With TASK, we obtain for nitrogen on oxygen's site with extra hydrogen near the interface of amorphous SiO2 on amorphous InGaZnO4, model 2 (depth in a-InGaZnO4 = 1.5 Å, relative to interface 1) (remark: one site in one model; a metastable level in HSE06; the passivant doesn't stay bonded at the defect; includes a wider rearrangement of the stack; an unsure charge correction; its depth differs with its charge; the same calculation in HSE06 missed its lab check) a thermodynamic transition level ε(+3/+2) relative to the valence band maximum of amorphous InGaZnO4 of 1.28 eV.

Calculations on tungsten (Im-3m, no. 229) (under uniaxial tension along [221], all other stress components relaxed) with DFT-r2SCAN yield an energy relative to the unstrained structure at 1% tensile strain of 2.0 meV atom⁻¹, an energy relative to the unstrained structure at 2.5% tensile strain of 11.9 meV atom⁻¹, an energy relative to the unstrained structure at 5% tensile strain of 43.9 meV atom⁻¹, an energy relative to the unstrained structure at 7.5% tensile strain of 92.1 meV atom⁻¹, an energy relative to the unstrained structure at 10% tensile strain of 151.9 meV atom⁻¹ and an energy relative to the unstrained structure at 12.5% tensile strain of 220.3 meV atom⁻¹.